Simulation summary

Crystal & Case & Method & Remark & ⁶⁷Zn C_Q [MHz] & Quadrupolar asymmetry \\
\hline
amorphous InGaZnO4 of low density (5.53 g/cm³) & Zn atom (bonded to 4 O; 3.32 Å from the defect) at an O vacancy (charge 0; the missing O was bonded to 1 In and 2 Ga; nearest metals Ga at 1.5 Å, In at 1.7 Å, Ga at 2.5 Å, Zn at 3.3 Å and In at 3.4 Å) & DFT-r2SCAN & such values missed their lab check; a learned potential made the glass & 20.7 & 0.53 \\